{"formula": "TaNbW2Mo4", "sg": "P2/m, #10", "xc": "PET-OMat-S (machine-learned potential)", "bulk modulus K [GPa]": 246}
{"formula": "YRuAl11", "sg": "P-1, #2", "case": "neutral Vac_Al center (next to 9 Al, 1 Ru and 2 Y), pure-element reservoirs, 26-atom supercell", "xc": "HSE06", "remark": "doubtful: it includes the strain energy of another functional's geometry", "defect formation energy [eV]": 0.47}